First-principles data

| Formula | Symmetry | Case | Method | Remark | Result |
|---|---|---|---|---|---|
| SrCu2O3 | Cmmm | (001) surface, ending in half a plane of Sr over Cu2O3 | r2SCAN | - | change in distance of the outermost Sr atoms from the slab midplane on relaxation -0.26 Å |
| wolframite-type ScNbO$_{4}$ | P2/c | $\mathrm{V_{Nb}}$ center | r2SCAN with HSE06 band edges | further charges may be stable | (−1/0) level relative to the valence band maximum 2.17 eV; (−1/0) level's depth below the conduction band minimum 2.96 eV; (−5/−1) level relative to the valence band maximum 2.40 eV; (−5/−1) level's depth below the conduction band minimum 2.73 eV |
| Li2ScIO6 | R3 | C on O's site, site 9b at 0.01 0.38 0.45, in equilibrium with the phases into which the crystal would decompose | r2SCAN with HSE06 band edges | further charges may be stable | defect formation energy at mid-gap 8.06 eV |
| LiCa$_{7}$Ge$_{3}$H$_{3}$ | Pnma | $\mathrm{Co_{Li}}$ center, in the growth regime where the defect forms most readily | r2SCAN with HSE06 band edges | further charges may be stable | defect formation energy at mid-gap 0.99 eV |